DFT results

At the rev-vdW-DF2 level, the band of the antisymmetric C-H stretch of CH3 bonded to N (the higher in wavenumber of 2 such; 9 modes per cell) at the reacting site after the step HfCp(NMe2)3 → Hf(C5H5)(NMe2)2* + NMe2* on clean Si(100)-p(2×2) with buckled dimers (1.2 nm² surface cell) (remark: the product may have lower forms) shows a mean length of the stretching bonds of 1.104 Å.

At the PBEsol level, the band of the Si-O stretch of OH bonded to Si (mixed with the bend of OH bonded to Si; motion of the slab's own bonds; the higher in wavenumber of 2 such; one mode per cell) at the reacting site after the step O-H* + SiMe3(OEt) → O-SiMe2(OEt)* + CH4 on a-SiO2 terminated by OH at an areal density of 4.1 nm⁻² (1.5 nm² surface cell) (remark: one small patch, and a learned potential made the glass; the product may have lower forms) shows a mean length of the stretching bonds of 1.606 Å.